Simulation summary

[r²SCAN] amorphous indium gallium zinc oxide with an atomic ratio of In:Ga:Zn = 5:1:6, In atom (with a share of the trapped electrons; neighbours O at 2.05, 2.18 and 2.18 Å; nearest metal In at 2.89 Å; 1.56 Å from the defect) at an O vacancy (charge 0; the missing O was bonded to 2 In and 2 Zn; nearest metals In at 1.6 Å, In at 1.9 Å, Zn at 2.3 Å, Zn at 2.7 Å and Zn at 2.9 Å) (remark: a learned potential made the glass): gain of s electrons in the atom's sphere (relative to the same atom without the defect) = 0.14
[r2SCAN-D4//ωB97X-D3(BJ)] gaseous MnOCl, name: chlorooxomanganese (remark: not checked against measurements; this method's vertical and adiabatic electronic energies are in an impossible order, so at least one is poor): vertical ionization energy = 10.01 eV
[DD-PBE0 on HSE06 geometries] HfZrO4 [Pc], N on O's site next to Sc on Hf's site, polar orthorhombic phase, Hf and Zr in alternate (001) planes, charge +3, spin 1/2, on the O site with 2 Hf and 1 Zr at a mean 2.11 Å, about C1 symmetry, nucleus: Hf with 6 O at 2.05 to 2.23 Å and 1 N at 2.30 Å, 2.3 Å from the atom with the most spin: net spin on the atom (in its Voronoi cell) = 0.003 electrons
[r²SCAN] excess Ni atom in non-crystalline Y2O3, mean over cells' lowest sites (remark: not checked against measurements; a learned potential made the glass; charge or spin leaves the guest in some cells): transition level above valence band (0/-1) = 3.74 eV
[optB88-vdW//rev-vdW-DF2] dissociation of adsorbed PH into adsorbed H and P on Si-terminated Mo5Si3(110) (remark: the same calculation in rev-vdW-DF2 missed its lab check; the barrier may be too low, as DFT didn't follow the whole path): activation barrier from the adsorbed reactant = 0.20 eV
[HSE06] c-boron nitride, carbon–hydrogen complex (C_N–H_i), charge -1, spin 1/2, about Cs symmetry, nucleus: B with 1 C at 1.56 Å and 3 N at 1.58 to 1.59 Å, 2.16 Å from the atom with the most spin (remark: this charge is never the stable one): quadrupole coupling eQVzz/h of ¹¹B = -1.53 MHz, field-gradient asymmetry η = 0.06, net spin on the atom (in its Voronoi cell) = 0.038 electrons, net s spin on the atom (in its PAW sphere) = 0.005 electrons, net p spin on the atom (in its PAW sphere) = 0.008 electrons
[r²SCAN] amorphous In-Ga-Zn oxide (In:Ga:Zn = 10:1:1), O atom (bonded to 4 In; 3.44 Å from the defect) at an O vacancy (charge 0; the missing O was bonded to 2 In and 1 Ga; nearest metals In at 1.7 Å, Ga at 1.8 Å, In at 2.6 Å, Zn at 3.7 Å and Ga at 3.8 Å) (remark: such values missed their lab check; a learned potential made the glass; the sign means little, as η is near 1): quadrupole coupling C_Q of ¹⁷O = -2.58 MHz, field-gradient asymmetry η = 1
[ωB97X-D3(BJ)] precursor complex in the gas-phase ligand metathesis of MoOF4 with Zn(C2H5)2 giving MoO(C2H5)F3 and Zn(C2H5)F, singlet: entropy at 298 K and 1 bar relative to the separated reactants = -166.2 J/(mol K), total Hirshfeld charge on the first reactant's atoms = 0.00 e
[PBEsol ΔSCF on r2SCAN+rVV10 geometries] monoclinic HfO2(-111) hydroxylated to 2.3 bridged and 2.3 terminal OH groups/nm², Cl atom (bonded to Si, and to Hf of the surface) of intact adsorbed SiCl2, coverage 0.76 per nm² (remark: not checked against measurements; at best metastable, as a reacted form is lower): core-level Cl 2p3/2 binding-energy shift (relative to Cl bonded to Si in gaseous SiCl2) = -2.56 eV
[TASK on r2SCAN geometries] P63mc 4H-SiC with 1.56% substitution of C by Mg (7.6×10²⁰ cm⁻³), periodic array of neutral dopants, site beside 4 Si (hexagonal), at the undoped r2SCAN lattice, site symmetry m, no spin-orbit coupling (remark: not checked against measurements; another form is close in energy, and other methods may prefer it; other states lie between the host-like edges): calculated change in the band gap on doping (between the host-like band edges) = 0.186 eV
[HSE06 on r2SCAN geometries] amorphous Ga-Zn-O with Ga:Zn = 2:1, Ga atom (bonded to 4 O; 3.62 Å from the defect) at an O vacancy (charge +2; the missing O was bonded to 3 Ga; nearest metals Ga at 1.9 Å, Ga at 1.9 Å, Ga at 2.1 Å, Ga at 3.2 Å and Zn at 3.5 Å) (remark: such values missed their lab check; a learned potential made the glass; includes a lasting rearrangement of the glass): quadrupole coupling C_Q of ⁷¹Ga = 37.2 MHz
[ωB97X-D3(BJ)] gaseous MnCpBr: dipole moment = 3.36 D